Simulation summary

Al₃ScO₆ (R3, No. 146) by vdW-DF (remark: doubtful) => hole mass (harmonic mean over directions) 1.123 m_e
HfSiO₄ (Cmmm, No. 65), applied [010]–[100] shear of +4.5% by PBEsol => hole mass (harmonic mean over directions) 1.852 m_e, energy relative to the unstrained cell 4.401 meV/atom, shear stress 3.113 GPa